inward diffusion of N at the W(110) surface, the most weakly bound atom of an adsorbed layer of 10.5 N atoms/nm² (6 per cell), with the others left on the surface, from its most stable site up to 2.15 Å deep to that 2.15 to 4.3 Å deep / rev-vdW-DF2 + harmonic transition-state theory (remark: not checked against measurements) / log₁₀(k/s⁻¹) at 200 °C -9.2 / log₁₀(k/s⁻¹) at 300 °C -5.3 / log₁₀(k/s⁻¹) at 400 °C -2.6
H/Si(001)-(2×1), H-covered everywhere but the reaction site, reaction H2Se(g) → SeH* + H* (dissociative adsorption) at neighbouring atoms of two dimers in one row (bare Si and bare Si), lateral cell area of 2.36 nm² / HSE06-D3(BJ)//r2SCAN+rVV10 (remark: not checked against measurements) / precursor-state adsorption energy before reaction (negative = bound) -0.81 eV / reaction energy relative to the separated reactants -3.06 eV
rearranged form of bare monoclinic ZrO2(001), after replacing 2.8 O per nm² by S, A = 1.07 nm² per surface cell / r2SCAN+rVV10 / modification-induced vacuum level shift, measured against the potential deep inside the slab 0.54 eV
gas-phase ion-pair formation e⁻ + BCl(NMe2) → BCl⁻ + NMe2⁺ (rearranged) + e⁻ / ωB97M-V//ωB97X-D3(BJ) (remark: not checked against measurements) / thermochemical reaction threshold ΔE(0 K) 9.44 eV
monoclinic HfO2 [P21/c], La on Hf's site next to La on Hf's site, charge -1, spin 1/2, about C1 symmetry, nucleus: Hf with 7 O at 2.06 to 2.20 Å, 2.16 Å from the atom with the most spin / PBEsol on HSE06 geometries (remark: this charge is never the stable one; the isotropic part lacks core polarization) / isotropic component of the ¹⁷⁷Hf hyperfine tensor -15.3 MHz / ¹⁷⁷Hf anisotropic hyperfine parameter b (A∥ = a + 2b) -0.44 MHz
low-density a-SiO2, reaction Si-O + NH3 → Si-NH2 + H-O of one molecule with one Si-O bond, typical-bond average, N = 3 / r2SCAN+rVV10 (remark: this method missed its lab check on reaction energies; the glass is a bond-switching model) / ΔrE relative to the infinitely separated molecule and glass, negative if exoergic 0.87 eV
the reaction SiH2Cl2* → SiHCl2* + H* on Si-terminated IrSi(011) (axes b < a < c) precovered with 7.6 Si per nm², 1.57 nm² cell / harmonic transition-state theory on r2SCAN+rVV10//rev-vdW-DF2 (remark: the same calculation in rev-vdW-DF2 missed its lab check on clean surfaces' barriers; a pose with a barely broken bond is lower; an adsorbed state may be short-lived) / base-10 logarithm of the per-site reverse rate constant in s⁻¹ at 300 °C and unit coverages 0.9
sphalerite (ZnS), Sn_Zn defect, charge +2, atom: S with 1 Sn at 2.42 Å and 3 Zn at 2.44 Å, 2.4 Å from the defect / r²SCAN / ground-state q_Bader(S) -0.87 e / shift in the QTAIM atomic charge of S from its value in the defect-free crystal 0.07 e
single Cr adatom at a type-A step edge (square microfacet) of Pt(111) / transition-state theory on RPBE with PBEsol's prefactor (remark: the same calculation in r2SCAN+rVV10 missed its lab check on barriers) / hopping rate per path along the step edge, at its foot, at 25 °C 400 s⁻¹ / hopping rate per path along the step edge, at its foot, at 100 °C 46000 s⁻¹ / hopping rate per path along the step edge, at its foot, at 250 °C 1e+07 s⁻¹ / hopping rate per path along the step edge, at its foot, at 400 °C 2e+08 s⁻¹
AlN, S_N–B_Al pair, charge 0, spin 1/2, about Cs symmetry, nucleus: Al with 4 N at 1.87 to 1.93 Å, 3.09 Å from the atom with the most spin, mean of 2 alike / r2SCAN on HSE06 geometries (remark: this charge is never the stable one; the isotropic part lacks core polarization) / ²⁷Al isotropic hyperfine coupling constant 17.7 MHz / ²⁷Al dipolar hyperfine coupling b (A∥ = a_iso + 2b) 1.30 MHz
bare Ru(0001), band of the skeletal bend at C bonded to two C, O and Ru (mixed with the skeletal bend at CH bonded to two C and Ru; the highest in wavenumber of 4 such; one mode per cell) at the reacting site after the step Cu(acac)2 → Cu(acac)* + acac*, 1.0 nm² cell / r2SCAN+rVV10 (remark: not checked against measurements; the product may have lower forms) / IR band intensity per simulation cell (electric field along the surface normal) 5.7 km/mol
non-polar orthorhombic (Pbcn) HfO2 with Y on 6.25% of the cation sites and Nb on 6.25% of the cation sites, clamped to the polar phase's (001) plane at -2% biaxial strain, in its own lowest orientation, one quasi-random Hf28Y2Nb2O64 cell / r2SCAN+rVV10 (remark: not checked against measurements) / pseudocubic lattice parameter, shortest axis 4.930 Å / pseudocubic lattice parameter bpc, with apc ≤ bpc ≤ cpc 5.135 Å / maximum pseudocubic lattice parameter 5.730 Å